harmonic transition-state theory on optB88-vdW//rev-vdW-DF2 run on the reaction Ru(acac)2(CO)2* → Ru(CH3C(O)CHC(CH2)O)(acac)(CO)2* + H* on Ru(10-15) precovered with 5.9 Si per nm², 1.69 nm² cell, acac: acetylacetonate (remark: the same calculation in rev-vdW-DF2 missed its lab check on clean surfaces' barriers; may be too fast, as any rise to the separated fragments isn't counted) finished: log10 of the forward rate constant in s⁻¹ at 200 °C = 8.2, log10 of the forward rate constant in s⁻¹ at 300 °C = 8.8, log10 of the forward rate constant in s⁻¹ at 400 °C = 9.3, log10 of the reaction probability per incident gas molecule at 300 °C = 0.0
binary-encounter-Bethe (BEB) theory on G0W0 levels//ωB97X-D3(BJ) run on gaseous MoCl4(PMe3), name: tetrachloro(trimethylphosphine)molybdenum (remark: not checked against measurements) finished: peak total electron-impact ionisation cross-section = 32.6 Å², electron impact energy at maximum σ_ion = 68 eV
r²SCAN+rVV10 run on H-terminated Si(100)-(2×1) (one H per dimer atom), band of the wag of CH2 bonded to C and N (mixed with the umbrella of CH3 bonded to C; 3 modes per cell) at the reacting site after the step Si-H* + Hf(NEtMe)4 → Si-Hf(NEtMe)3* + HNEtMe, lateral cell size 1.2 nm² (remark: not checked against measurements; the product may have lower forms) finished: IIR per cell (E ⊥ surface) = 3.0 km/mol
r²SCAN+rVV10 run on OH-terminated α-cristobalite SiO2(101) with 4.9 single Si-OH groups per nm², band of the antisymmetric Si-O stretch of O bonded to two Si and Y (one mode per cell) at the reacting site before the step Y-O-H* + HfCl4 → Y-O-HfCl3* + HCl (earlier: YCp3 binds at O-H and loses Cp as CpH, then H2O replaces the grafted group's Cp with OH, releasing CpH (twice)), lateral cell size 1.6 nm² (remark: not checked against measurements; one OH had gained or lost an atom beforehand, which the equation doesn't show; noisy force constants) finished: IIR per cell (E ⊥ surface) = 2.4 km/mol
HSE06 on r²SCAN+rVV10 geometries run on P-stacked heterobilayer of GaSe-structured AlS over PtS2 with the AbC BccB stacking sequence, site letters run upward, cations lowercase and anions uppercase, layers constrained to equal in-plane lattice constants (remark: not checked against measurements) finished: valence band edge Ev relative to the upper vacuum level (at fractional position 0.27 along the line from Γ to K) = -6.571 eV, wavefunction weight on layer 1 from the bottom at the valence band edge Ev = 44 %, wavefunction weight on layer 2 from the bottom at the valence band edge Ev = 56 %, conduction band edge position Ec relative to the upper vacuum level, at 0.46 of the way from the zone center to M = -4.297 eV, layer-projected weight of the conduction band minimum (CBM) on layer 1 from the bottom = 98 %, layer-projected weight of the conduction band minimum (CBM) on layer 2 from the bottom = 2 %
HSE06 on r²SCAN+rVV10 geometries run on Sr- and Nb-codoped o-ZrO2 (Pca2₁), Sr at 3.12% and Nb at 6.25% of the cation sublattice, stress-free boundary conditions, one quasirandom Zr29Nb2SrO64 simulation cell, whole-cell polarization switching that swaps polar and spacer layers (remark: not checked against measurements) finished: barrier height for polarization switching = 31.0 meV per formula unit
hybrid DFT (HSE06) run on ferroelectric lithium metatantalate (space group R3c, rhombohedral), Be atom occupying a Ta lattice site (remark: a charge may not be stable; the host's gap is unsure) finished: trap level Et − Ev (2+/+) = 1.81 eV, trap depth Ec − Et (2+/+) = 3.62 eV, trap level Et − Ev (+/0) = 2.05 eV, trap depth Ec − Et (+/0) = 3.38 eV
harmonic transition-state theory on r²SCAN+rVV10//rev-vdW-DF2 run on surface step MoCl5* + B* → MoCl4* + BCl* on an Mo(321) slab carrying 16.2 preadsorbed B atoms per nm², simulation cell of 1.11 nm² in the surface plane (remark: the same calculation in rev-vdW-DF2 missed its lab check on clean surfaces' barriers; it may split as it lands; the search may have missed a lower arrangement of the layer; may be too fast, as any rise to the separated fragments isn't counted) finished: log10 of the forward rate constant in s⁻¹ at 200 °C, per site at unit coverages = 5.9, log10 of the forward rate constant in s⁻¹ at 300 °C, per site at unit coverages = 7.2, log10 of the forward rate constant in s⁻¹ at 400 °C, per site at unit coverages = 8.1
harmonic transition-state theory on RPBE//rev-vdW-DF2 run on cyclopentadienyl formation on Rh(100) via cyclo[CH(O)CHCHCHCH]* → C5H5* + O* finished: log10 of the forward rate constant in s⁻¹ at 200 °C = 6.0, log10 of the forward rate constant in s⁻¹ at 300 °C = 7.3, log10 of the forward rate constant in s⁻¹ at 400 °C = 8.3, log10 of the site-normalized backward rate constant in s⁻¹ at unit coverages, 300 °C = -1.1
DFT (r2SCAN) run on amorphous oxide with a metal composition of In:Ga:Zn = 5:1:6, In atom (bonded to 5 O; 3.99 Å from the defect) at an O vacancy (charge 0; the missing O was bonded to 2 In and 2 Zn; nearest metals In at 1.7 Å, Zn at 1.7 Å, In at 2.4 Å, Zn at 2.7 Å and Zn at 3.1 Å) (remark: not checked against measurements; a learned potential made the glass; with the core hole its sign may differ) finished: In 1s binding energy shift in the initial-state approximation, relative to the In mean in the pristine film = -0.07 eV, In 1s binding energy shift in the initial-state approximation, relative to the same atom without the defect = -0.18 eV
DFT (r2SCAN) run on amorphous ternary oxide containing indium and gallium in a mole ratio of 1 to 5, O atom (bonded to 1 In and 2 Ga; 3.89 Å from the defect) at interstitial H (charge +1; as a hydroxyl; nearest metals Ga at 2.4 Å, Ga at 2.6 Å, Ga at 2.7 Å, In at 2.8 Å and In at 2.9 Å) (remark: such values missed their lab check; a learned potential made the glass) finished: ¹⁷O quadrupole coupling C_Q (eQV_zz/h) = 6.03 MHz, ηQ = 0.40
hybrid DFT (HSE06) run on corundum (aluminum(III) oxide), complex of a Mg atom occupying an Al lattice site and a Cl atom occupying an O lattice site, defect charge +1, electron spin 1/2, point symmetry ~C1 (remark: this charge is never the stable one) finished: total spin population on the Al atoms = -0.02 electrons, total spin population on the Cl atoms = 0.01 electrons, total spin population on the Mg atoms = 0.00 electrons, total spin population on the O atoms = 1.01 electrons
PBEsol on HSE06 geometries run on 4H-SiC (space group P63mc), interstitial Ru, 4H polytype, charge +1, spin 1/2, about Cs symmetry, nucleus: Si with 4 C at 1.78 to 2.01 Å and 1 Ru at 2.17 Å, 2.17 Å from the atom with the most spin, mean of 2 alike finished: atomic spin population (Voronoi partitioning) = 0.044 electrons
DFT (r2SCAN) run on a Si dangling bond (backed by two Si and one O) near the interface of SiO2 on Si(001), 1.2 Å into the Si from interface 1, total charge 0, reaction: Si-Cl + H2O → Si-OH + HCl (remark: one path at one site in one model; an end point may not be fully relaxed; not checked against measurements) finished: initial-state energy relative to the isolated neutral passivated site and gas-phase H2O = -0.48 eV, transition state (TS) energy with the non-interacting neutral passivated defect and H2O gas molecule as the reference = 0.76 eV, energy of the final state with respect to the neutral passivated site alone and a free H2O molecule = 0.62 eV
r²SCAN+rVV10//rev-vdW-DF2 run on CHCN* → CH* + CN* on Al-terminated NiAl(100) (remark: the same calculation in rev-vdW-DF2 missed its lab check) finished: forward barrier Ea,fwd, referenced to the adsorbed reactant = 1.94 eV
r²SCAN + harmonic transition-state theory run on Si dangling-bond defect with one Si-O and two Si-Si back bonds near the interface between the HfO2/SiO2 gate dielectric and Si(001) (model 2), 0.5 Å into the Si from interface 4, the lower (001) face of Si against SiO2, total charge -1, reaction: Si-H → H in one of that atom's back bonds (remark: one path at one site in one model; a carrier stays in the bands, so the reacting atoms have another charge; only H's modes are counted; no tunnelling; the same calculation in HSE06 missed its lab check) finished: forward-rate isotope ratio, H over D, at T = 125 °C = 1.8, forward-rate isotope ratio, H over D, at T = 400 °C = 1.6
r²SCAN with semicore states run on amorphous ternary oxide containing indium and gallium in a mole ratio of 1 to 2, O atom (bonded to 2 Ga at 1.81 to 1.86 Å), non-defective cell, melt-quench realization 8 (remark: such values missed their lab check; a learned potential made the glass) finished: ¹⁷O quadrupole coupling C_Q (eQV_zz/h) = 4.41 MHz
DFT (r2SCAN) run on Zn2SnO4 (space group P4122), Se on O's site, on the 8d site with 3 Zn + 1 Sn neighbours at a mean 2.04 Å finished: dNN(Se–Zn) at q = 0 = 2.34 Å, Δr(Se) from the lattice site, q = 0 = 0.33 Å
DFT (r2SCAN) run on monoclinic zirconium(IV) oxide (space group P21/c, monoclinic), complex of a Ta atom occupying a Zr lattice site and a N atom occupying an O lattice site, ground-state configuration in each charge state (remark: its two charges lie on unlike sites or axes; one charge would lose its carrier to a band; not checked against measurements) finished: trap level Et − Ev (0/-) = 4.19 eV, ∂(ε(0/-1) − E_VBM)/∂P = 21 meV/GPa, pressure dependence of the (0/-1) level depth below EC, d(EC − ET)/dP = -20 meV/GPa
r²SCAN molecular dynamics run on initially clean Cu(111) with 4.6 I atoms added per nm², recoil ejection of I from the surface, outermost I atom with 3 I-Cu bonds to the surface, recoil along the outward surface normal, 0.66 nm² cell, 0 K (remark: this method missed its lab check on differences between elements' cohesive energies; from the kinematics of one elastic head-on hit from behind, so not a sputtering threshold) finished: E_min for He ions to deliver the threshold recoil = 25.9 eV, E_min for Ne ions to deliver the threshold recoil = 6.49 eV, E_min for Ar ions to deliver the threshold recoil = 4.22 eV, E_min for Kr ions to deliver the threshold recoil = 3.21 eV, E_min for Xe ions to deliver the threshold recoil = 3.07 eV, threshold incident electron energy Eth for knock-on ejection = 154 keV
harmonic transition-state theory on rev-vdW-DF2 run on splitting of adsorbed SiFI into adsorbed SiI and one fluorine adatom on the silicon-terminated (210) face of HfSi (axis lengths b < c < a) (remark: this method missed its lab check on barriers) finished: log10 of the forward rate constant in s⁻¹ at 200 °C = 10.2, log10 of the forward rate constant in s⁻¹ at 300 °C = 10.6, log10 of the forward rate constant in s⁻¹ at 400 °C = 11.0, log10 of the site-normalized backward rate constant in s⁻¹ at unit coverages, 300 °C = 7.8
DFT (r2SCAN) run on amorphous In-Ga-Zn oxide (In:Ga:Zn = 2:1:3), O atom (bonded to 1 In and 3 Zn; 2.16 Å from the defect) at an O vacancy with one H 2.6 Å away (charge -1; as H on metal; the missing O was bonded to 3 In and 1 Zn; the metals nearest to the vacant site are In at 1.8 Å, Zn at 2.3 Å, In at 2.3 Å, In at 2.6 Å and Zn at 2.8 Å) (remark: such values missed their lab check; a learned potential made the glass; it may ionize in a larger cell; metals trap two of the electrons, and in HSE06 such forms are almost never as stable as charge +1) finished: ¹⁷O quadrupole coupling C_Q (eQV_zz/h) = 1.75 MHz, ηQ = 0.36
r²SCAN on HSE06 geometries run on ordered Hf0.5Zr0.5O2 (space group Pc, monoclinic), complex of a La atom occupying a Zr lattice site and a La atom occupying a Zr lattice site, polar orthorhombic phase, Hf and Zr in alternate (001) planes, charge -1, spin 1/2, about C1 symmetry, nucleus: O with 1 O at 2.06 Å, 1 Hf at 2.08 Å, 1 Zr at 2.12 Å and 1 La at 2.30 Å, with the most spin (remark: this charge is never the stable one; in a test radical the isotropic part was over 25% off the all-electron value) finished: ¹⁷O isotropic hyperfine coupling constant = -83.8 MHz, anisotropic ¹⁷O hyperfine coupling constant b (A∥ = a + 2b) = -80.9 MHz
PBEsol on HSE06 geometries run on AlN (aluminium nitride), complex of a Zr atom occupying an Al lattice site and a Ca atom occupying an Al lattice site, charge +1, spin 1/2, about C1 symmetry, nucleus: Al with 4 N at 1.86 to 1.94 Å, 1.94 Å from the atom with the most spin finished: ²⁷Al quadrupolar coupling constant = 8.13 MHz, atomic spin population (Voronoi partitioning) = 0.002 electrons